We ran PET-OMAD-S (machine-learned potential) on the (001) surface of Y4CTe2 (space group C2/m) (21.8 Å film) and found that its E_surf is 0.52 J/m2.
When the (010) surface of monoclinic Cu2HfSe4Tl2 (space group C2/m) (film thickness 7.7 Å) is calculated with LDA (remark: doubtful: it includes the strain energy of another functional's geometry), the E_surf is 0.51 J/m2.
When the (100) surface of SrCuSF (space group P4/nmm) (5.8 Å film) is calculated with PET-MAD-S 1.6 (machine-learned potential), the E_surf is 0.76 J/m2.
We ran PBEsol on the (010) surface of CuCd2InSe4 (space group Cm) (6.3 Å film) and found that its E_surf is 0.37 J/m2.
We ran HSE06 on the (001) surface of orthorhombic Mg2PtSr (space group Cmcm) (film thickness 16.2 Å) (remark: doubtful: it includes the strain energy of another functional's geometry) and found that its E_surf is 0.72 J/m2.
When the (010) surface of Sc7Ge2Te2 (space group Imm2) (6.9 Å film) is calculated with HSE06 (remark: doubtful: it includes the strain energy of another functional's geometry), the E_surf is 1.49 J/m2.
We ran r2SCAN on the (100) surface of orthorhombic Ba2Bi2Sn (space group Cmc2_1) (film thickness 7.0 Å) and found that its E_surf is 0.54 J/m2.
When the (11-20) surface of rhombohedral ordered Mg0.2Zn0.8S0.8Te0.2 (space group R3m) (film thickness 3.9 Å) is calculated with PET-MAD-S 1.6 (machine-learned potential), the E_surf is 0.36 J/m2.
We ran r2SCAN on the (10-11) surface of hexagonal Bi2O6Sr (space group P6_3/mcm) (film thickness 8.8 Å) (remark: doubtful: it includes the strain energy of another functional's geometry) and found that its E_surf is 1.10 J/m2.
We ran SevenNet-0 (machine-learned potential) on the (11-20) surface of trigonal AsGa2In2N3 (space group P3m1) (film thickness 7.1 Å) and found that its E_surf is 0.48 J/m2.
We ran mBEEF on the (11-20) surface of rhombohedral As2Li4Sr (space group R-3m) (film thickness 10.9 Å) (remark: doubtful: it includes the strain energy of another functional's geometry) and found that its E_surf is 0.81 J/m2.
When the (10-10) surface of TaAu5 (space group P-62m) (12.8 Å film) is calculated with r2SCAN, the E_surf is 1.36 J/m2.
We ran r2SCAN on the (11-20) surface of InGa4N2As3 (space group R3m) (3.7 Å film) and found that its E_surf is 0.10 J/m2.
We ran PET-MAD-S 1.6 (machine-learned potential) on the (110) surface of tetragonal AlAuTi (space group I4mm) (film thickness 4.1 Å) and found that its E_surf is 1.49 J/m2.
When the (110) surface of monoclinic As2BRb3 (space group C2/c) (film thickness 19.5 Å) is calculated with HISS (remark: doubtful: it includes the strain energy of another functional's geometry), the E_surf is 0.21 J/m2.
We ran r2SCAN on the (10-10) surface of trigonal AlNi4ZnZr2 (space group P-3m1) (film thickness 14.1 Å) and found that its E_surf is 2.45 J/m2.